Computed values

compound & case & theory & remark & core-level C 1s binding-energy shift (relative to C bonded to 2 H, C and Si in gaseous APTES) [eV] \\
\hline
amorphous SiO$_{2}$ surface at a coverage of 4.1 F atoms per nm² & C atom (bonded to 2 H, C and Si) of intact adsorbed (3-aminopropyl)triethoxysilane, surface coverage 0.69 nm⁻² & HSE06 ΔSCF on r2SCAN+rVV10 geometries & not checked against measurements; one small patch, and a learned potential made the glass; the surface is metastable, as it has a lower form & 0.41 \\